Task: estimate the MACE-MPA-0+D3(BJ) (machine-learned potential) result for WMoSSe3 in P3m1 (-0.8% uniaxial strain along [11-20]).
Answer: cell volume per atom 19.6 Å3/atom

Q: What does DFT (PBE) give for rhombohedral VAl3O6 in R3, no. 146?
A: The cell volume per atom is 9.2 Å3/atom.

Task: estimate the DFT (PBEsol) result for cubic Cs3LuBr6 in Fm-3m, no. 225 (under 1 GPa pressure).
Answer: cell volume per atom 41.4 Å3/atom

Q: What does DFT-LDA give for Mo2S2SeTe in P3m1 (+2.4% biaxial strain in the (0001) plane)?
A: The cell volume per atom is 19.9 Å3/atom.